Computed values

* NbMoW5 in Cm, No. 8: PET-MAD-S 1.6 (machine-learned potential) energy of mixing from NbMo6 and NbW6 in the R-3m structure 1.251 meV/atom